Calculated properties

amorphous SiOCN (hydrogen content 11 at.%, cell composition Si40O40N18C10H14), reaction Si-O + H2S → Si-SH + H-O of one molecule with one Si-O bond, lowest value found among bonds of this type | PBE0-D3(BJ) on r²SCAN+rVV10 geometries (remark: the same calculation in r2SCAN+rVV10 missed its lab check on reaction energies; the glass is a bond-switching model) | reaction energy relative to the gas-phase molecule and the pristine glass (negative = exothermic) -0.45 eV